Q: What does r2SCAN+rVV10 give for ZrMo2O7 (Pnna) (remark: the magnetic order is undecided)?
A: The magnetic moment is 0.08 Bohr magnetons per atom.

Task: estimate the r2SCAN+rVV10 result for GeMo2O7 (P21/c).
Answer: magnetic moment 0.00 Bohr magnetons per atom

Q: What does r2SCAN+U+rVV10 give for LiCu5V2O8 (P-42m)?
A: The magnetic moment is 0.00 Bohr magnetons per atom.

Task: estimate the r2SCAN meta-GGA result for Rb3Y2(AsO4)3 (C2).
Answer: magnetic moment 0.00 Bohr magnetons per atom

Task: estimate the r2SCAN meta-GGA result for TiFeAl2 (I4/mmm).
Answer: magnetic moment 0.00 Bohr magnetons per atom

Task: estimate the r2SCAN meta-GGA result for Mn4PbAs2 (R-3m).
Answer: magnetic moment 0.00 Bohr magnetons per atom

Q: What does r2SCAN+rVV10 give for Cd2AlAsS2 (Imm2)?
A: The magnetic moment is 0.00 Bohr magnetons per atom.

Task: estimate the r2SCAN meta-GGA result for GeIrO3 (Pm).
Answer: magnetic moment 0.02 Bohr magnetons per atom